Simulation summary

Within GGA-PBEsol, the band of the Si-O stretch of OH bonded to Si (mixed with the bend of OH bonded to Si; motion of the slab's own bonds; 8 modes per cell) at the reacting site after the step O-MoOCl3* + H2O → O-MoOCl2(OH)* + HCl (earlier: MoOCl4 binds at O-H and loses Cl as HCl) on hydroxylated (101) face of α-cristobalite SiO2 with 4.9 OH nm⁻² present as single silanols (A_cell = 1.6 nm²) (remark: not checked against measurements; the product may have lower forms; rough, from few k-points) is found to have an infrared intensity per cell, sum of the two in-plane polarizations of 1500 km/mol.